Calculations on TiMo3S2Se4Te2 [P3m1] with GAM (remark: doubtful: it includes the strain energy of another functional's geometry) yield a heat of formation of -0.26 eV per atom. Calculations on Fe2Co5Ni [I4/mmm] with PET-OMat-S (machine-learned potential) yield a heat of formation of -0.01 eV per atom. Calculations on B7NAs6 [I-4m2] with PET-OMat-S (machine-learned potential) yield a heat of formation of 0.09 eV per atom. Calculations on C4H6S [C2/c, #15] with rVV10 yield a heat of formation of -0.02 eV per atom. With GGA-PBEsol, we obtain for HfTiAsSb [P3m1, #156] (P3m1 order with 38% unlike pairs) a heat of formation of -0.78 eV per atom. Calculations on NaCuIn2Se4 [I-42m, #121] with GGA-PBEsol yield a heat of formation of -0.55 eV per atom. With LDA, we obtain for HgTlAsSe [R3m, #160] (remark: doubtful: it includes the strain energy of another functional's geometry) a heat of formation of -0.04 eV per atom. With TPSS, we obtain for TiVO4 [I-4m2, #119] (remark: doubtful: it includes the strain energy of another functional's geometry) a heat of formation of -2.69 eV per atom. Calculations on InGaS2 [P3m1, #156] with r2SCAN+D3(BJ) yield a heat of formation of -0.75 eV per atom. With r2SCAN+rVV10, we obtain for RuCoAl [Cmcm] (remark: doubtful: it includes the strain energy of another functional's geometry) a heat of formation of -0.23 eV per atom. Calculations on In3GaP3Sb [Cm] with TM (remark: doubtful: it includes the strain energy of another functional's geometry) yield a heat of formation of -0.10 eV per atom. With r²SCAN, we obtain for BaCeAuTe3 [Cmcm, #63] (remark: doubtful: it includes the strain energy of another functional's geometry) a heat of formation of -1.46 eV per atom.